Calculated properties

amorphous InGaZnO₄ quenched at 270 K/ps, O atom (bonded to 2 In and 1 Zn at 1.92 to 2.09 Å), defect-free, quenched sample 5
functional: r²SCAN
remark: such values missed their lab check; a learned potential made the glass
¹⁷O quadrupole coupling constant (C_Q): 5.30 MHz
EFG tensor asymmetry: 0.30

gas-phase reaction WF5(OMe) → WF5 + OMe
functional: a collision-limit estimate on PBE0-D3(BJ)
remark: not checked against measurements
log₁₀ of the upper-bound high-pressure-limit rate coefficient in s⁻¹ at 200 °C: -20.7
log₁₀ of the upper-bound high-pressure-limit rate coefficient in s⁻¹ at 300 °C: -13.7
log₁₀ of the upper-bound high-pressure-limit rate coefficient in s⁻¹ at 400 °C: -8.8

GaN(101̄0) with all Ga on-top sites singly occupied by NH₂ and all N on-top sites by H, band of the scissor of NH2 bonded to Ga (6 modes per cell), 1.0 nm² cell
functional: GGA-PBEsol
intensity-weighted average harmonic wavenumber: 1489 cm-1

gaseous [InH3]2, name: indium trihydride dimer
functional: CCSD(T)//ωB97X-D3(BJ)
remark: not checked against measurements
first vertical ionization energy: 10.66 eV
adiabatic ionisation energy (cation relaxes to weakly associated fragments): 7.88 eV
EA (adiabatic, to the rearranged anion): 0.94 eV
vertical detachment energy of the rearranged anion: 3.07 eV

monoclinic Hf₀.₅Zr₀.₅O₂ of space group P21/c doped with Gd (12.5% of cation sites) and Ge (6.25% of cation sites), compensated by vacancies on 3.12% of O sites, stress-free, one quasi-random Hf13Zr13Gd4Ge2O62 cell
functional: GGA-PBEsol
remark: not checked against measurements; the cell is held, and may deform if free
orientationally averaged ε_∞: 4.96

(0001) facet of wurtzite-type ZnO bearing 5.6 bridging hydroxyl (OH) groups per square nanometer, tetrakis(dimethylamido)hafnium adsorbed, 1.08 nm² cell
functional: transition-state theory on optB88-vdW//r2SCAN+rVV10
remark: not checked against measurements; includes a rearrangement of the surface; the polar slab has an unscreened field
Arrhenius activation energy for molecular desorption (250 °C): 3.16 eV
log10 of the rate coefficient for molecular desorption in s⁻¹ at 150 °C: -13.9
log10 of the rate coefficient for molecular desorption in s⁻¹ at 250 °C: -6.6
log10 of the rate coefficient for molecular desorption in s⁻¹ at 350 °C: -1.8
log10 of the rate coefficient for molecular desorption in s⁻¹ at 450 °C: 1.7

Zr–O bond cleavage in Zr(OH)₃-OZr(OH)₃ (ZrO₂ cluster model) by two HF molecules in aqueous solution, 3 further explicit waters, etchant at 1 mol/L, its parts already together, a path on which the metal first binds the new group
functional: r2SCAN-D4/SMD//B3LYP-D4
remark: this method missed its lab check; includes the metal's uptake of water; the metal may hold too few waters; forms with a further bridge, which can be much lower, were left out
G(reactant complex) − G(separated reactants) at 25 °C: -73.1 kJ mol⁻¹
free energy of TS1 (Zr–F formation with H transfer) relative to the isolated reactants at 25 °C: -60.4 kJ mol⁻¹
relative Gibbs energy of intermediate 1 (bond intact, new group other than H2O on the metal center, 25 °C, separated reactants = 0): -129.4 kJ mol⁻¹
G_rel of TS2 (Zr–F forming, 2 × H transfer, 25 °C, zero at isolated reactants): -95.3 kJ mol⁻¹
second-intermediate free energy referenced to the free reactants (bond not yet broken, entering group other than water bonded to the metal, 25 °C): -172.0 kJ mol⁻¹
relative free energy of TS3 (2 H transfers, 25 °C, isolated reactants = 0): -129.0 kJ mol⁻¹

uncovered TiN(100) compared with amorphous Al₂O₃ having an OH density of 7.2 nm⁻², initial uptake of Mo(C6H6)2 with no inhibitor, precursor at 10 Pa
functional: transition-state theory on optB88-vdW//r2SCAN+rVV10 (no better than guessing on published processes)
remark: r2SCAN+rVV10 missed its lab check on sticking probabilities; first steps on ideal surfaces, not a film's selectivity; one patch of a glass that a learned potential made; the slab has a lower form; this approach missed its lab check on selectivity; uptake on Al2O3 is rough
orders of magnitude in uptake-rate ratio, TiN(100) over Al₂O₃, at 150 °C: 4.1
orders of magnitude in uptake-rate ratio, TiN(100) over Al₂O₃, at 250 °C: 3.1
orders of magnitude in uptake-rate ratio, TiN(100) over Al₂O₃, at 350 °C: 2.5

CoSi2 in Fm-3m, free-standing 1.23 nm thick (111) film, 12 atomic layers, both faces Si-terminated and cut 0.77 Å above the next Co layer, with 8.2 F atoms/nm² adsorbed in an ordered layer on the top face
functional: r²SCAN
DOS at E_F per conductor atom: 0.372 states/(eV atom)

Cl-loss channel forming WCl⁻ in DEA to gaseous WCl₂
functional: r2SCAN-D4//ωB97X-D3(BJ)
remark: not checked against measurements; a ground state's spin is unsure
thermochemical onset at 0 K: 3.27 eV

Ru (elemental ruthenium) in #194, impurity-diffusion jump of one nickel atom into a neighboring ruthenium vacancy, 2.64 Å jump with fractional vector 0.33, 0.67, 0.5
functional: PBEsol + a wind-force scattering model
remark: the same calculation in r2SCAN missed its lab check; not relaxed in its magnetic state; the calculated sign isn't robust; its sign is often wrong in transition metals
electromigration wind-force coefficient K, Z*_wind × ρ, with j parallel to the jump vector (negative = force in the direction of electron flow): 3 μΩ-cm

(benzene)(1,3-cyclohexadiene)ruthenium adsorbed on TiN(111), with a full layer of NH in the places of the next N, coverage 1.08 per nm², intact
functional: rev-vdW-DF2
remark: not checked against measurements; an idealized termination
adsorbate binding energy E_b (more negative = stronger binding): -0.59 eV

isolated system of one neutral oxygen atom and one neutral lutetium atom, lowest electronic state found, the interaction energy over the bare nuclei's repulsion
functional: scalar-relativistic r2SCAN
remark: not checked against measurements
screening function χ at an internuclear separation of 1.1 Å: 0.00306
screening function χ at an internuclear separation of 1.2 Å: 0.00157
screening function χ at an internuclear separation of 1.3 Å: 0.000478
screening function χ at an internuclear separation of 1.4 Å: -0.000316
screening function χ at an internuclear separation of 1.5 Å: -0.000876

hydroxylated monoclinic HfO2(-111), with 2.3 terminal OH and 2.3 bridging OH per nm², Ru atom (bonded to 7 C) of intact adsorbed tricarbonyl(2,3-dimethylbutadiene)ruthenium, coverage 0.76 per nm²
functional: r2SCAN ΔSCF on r2SCAN+rVV10 geometries
remark: its lab check passed, but had no case like this; its calibration, in a metal, may not carry over; less sure for a transition metal in a compound
E_B(Ru 3d5/2) (adsorbate-free surface E_vac = 0, calibrated to one experimental line): 287.48 eV

fourth intermediate in the aqueous cleavage of the Si-N bond of Si(NH2)3-NHSi(OH)3 (a cluster model of silicon nitride) by OH⁻, 3 further explicit waters, etchant at 1 mol/L, associative path; at this point: adduct
functional: ωB97M-V/SMD//B3LYP-D4
WBI(Si–N_leaving): 0.41
q_IAO(central Si): 1.71 e
IAO atomic charge on the departing N atom: -0.95 e
Wiberg bond order (WBO) of the new silicon–oxygen bond: 0.88

gas-phase reaction Zn(Me-amd)2 + H2O → Zn(OH)(Me-amd) + HMe-amd, Me-amd: N,N'-dimethylacetamidinato
functional: CCSD(T)//PBE0-D3(BJ)
remark: not checked against measurements
ΔH_rxn at 298 K: 47.8 kJ mol⁻¹